With GAM, we obtain for ordered In0.8Ga0.2P0.8Sb0.2 (space group Imm2) (remark: doubtful: the gap is so narrow that the bands may be crossed or inverted) a calculated band-gap energy of 0.0 eV. With HSE06+D3, we obtain for BiPTeZn (space group R-3m) (biaxial ε∥ = +0.5%, (0001) plane) a calculated band-gap energy of 1.0 eV.